Simulation summary

Formula; System; Method; Lowest Wiberg bond order from Ca to the ligand's carboxyl O; Highest Wiberg bond order from Ca to the ligand's carboxyl O; Lowest Wiberg bond order from Ca to water; Highest Wiberg bond order from Ca to water
[Ca(C2H3O2)(H2O)6]⁺ in aqueous solution; "dodecahedral, singlet, ligand bound by 2 carboxyl O; ligand, in any protonation state: acetate"; ωB97M-V/SMD//B3LYP-D4 with no outer waters; 0.06; 0.07; 0.05; 0.06
aqueous-phase [Ca(C2O4)(H2O)6]; "dodecahedral, singlet, ligand bound by 2 carboxyl O; ligand, in any protonation state: oxalate"; ωB97M-V/SMD//B3LYP-D4 with no outer waters; 0.06; 0.07; 0.04; 0.06